Q: What does the learned potential PET-MAD, at its own relaxed structure and not DFT's give for ScIrB (Pnma, no. 62)?
A: The volume in a learned potential, at its own relaxed structure is 13.26 Å³ per atom, the formation energy in a learned potential, at its own relaxed structures is -0.873 eV per atom and the energy above rivals in a learned potential, at its own relaxed structures is 99 meV per atom.

Task: estimate the DFT-r2SCAN result for HfV6Rh (P4mm).
Answer: net moment 0.00 μB/atom

Q: What does r²SCAN+U give for GaV2O4 (C2/c)?
A: The shear modulus is 78 GPa and the Young's modulus is 205 GPa.

Q: What does r²SCAN+U give for SrCuMn₂O₅ (P1, no. 1)?
A: The energy of formation is -2.02 eV/atom.

Task: estimate the DFT-r2SCAN result for Ca₃CuO₄ (Pmmm, no. 47).
Answer: volume 12.8 Å³/atom

Q: What does DFT-r2SCAN give for Ti₂Zn₃Ge (Cmcm, no. 63)?
A: The volume is 14.9 Å³/atom.

Task: estimate the r²SCAN+rVV10 result for MgTe (P-3m1, no. 164).
Answer: density 4.10 g/cm³ and cohesive energy 2.76 eV/atom
In the lab, MgTe (phase not stated) shows a cohesive energy of 132 kcal/mol (four-coordinate structure). In the lab, MgTe (wurtzite, P63mc) shows a density of 3.85 g/cm³.

Task: estimate the DFT-r2SCAN result for Y₃InN₄ (R-3m, no. 166).
Answer: calculated band gap 1.18 eV

Task: estimate the r²SCAN+rVV10 result for AlSnO2 (P212121).
Answer: density 4.89 g/cm³, energy above competing phases 339 meV/atom, cohesive energy 5.36 eV/atom and states at Fermi level 0.06 per eV per atom

Task: estimate the DFT-r2SCAN result for FeB2 (Pnma).
Answer: density 6.06 g/cm³, energy above competing phases 40 meV/atom and cohesive energy 5.82 eV/atom

Task: estimate the r²SCAN+rVV10 result for CmSeI (Pmmn, no. 59).
Answer: bulk modulus 20 GPa

Task: estimate the r²SCAN+DMFT at 600 K with a fixed double counting result for Y₅ThCo₃C₆ (Imm2, no. 44) (double counting: fixed, bands: r2scan, kelvin: 600).
Answer: magnetic ions' share of the states at the poorer edge of the gap by DMFT, taken as 0 if there is no gap or a wide band sets it 0.00 %

Task: estimate the r²SCAN+rVV10 result for Cs₂KMg₃P₃ (P4/nmm, no. 129).
Answer: shear modulus 21 GPa and Young's modulus 52 GPa

Q: What does DFT-HSE06 give for Cu₂RhIrRe₂S₈ (P-1, no. 2)?
A: The energy of formation is -0.54 eV/atom.

Task: estimate the r²SCAN+rVV10 result for Sn3S5 (Pnma).
Answer: net moment 0.00 μB/atom

Task: estimate the DFT-HSE06 result for Zn₂RhO₄ (Imma, no. 74).
Answer: calculated band gap 0.84 eV

Q: What does DFT-r2SCAN give for Co6Pd2B (P4/mmm)?
A: The volume is 11.9 Å³/atom.

Task: estimate the DFT-r2SCAN result for LuTaRu₄Sn₂ (I4₁/amd, no. 141).
Answer: density 12.59 g/cm³, energy above competing phases -111 meV/atom, cohesive energy 6.03 eV/atom and states at Fermi level 0.02 per eV per atom

Q: What does DFT-r2SCAN give for V₂SiO₄ (Pnma, no. 62)?
A: The volume is 10.9 Å³/atom.

Task: estimate the DFT-r2SCAN result for Ru₄C (P6₃/mmc, no. 194).
Answer: net moment 0.00 μB/atom

Task: estimate the DFT-HSE06 result for orthorhombic BeSiN₂ (Pna2₁, no. 33).
Answer: calculated band gap 6.49 eV

Task: estimate the r²SCAN+rVV10 result for Fe₄S₃ (P2₁/m, no. 11).
Answer: volume 16.4 Å³/atom

Q: What does DFT-r2SCAN give for ZrFeAl₄ (Cmcm, no. 63)?
A: The net moment is 0.00 μB/atom.

Q: What does DFT-r2SCAN give for Pb₂TiSi₂O₈ (P4bm, no. 100)?
A: The volume is 14.2 Å³/atom.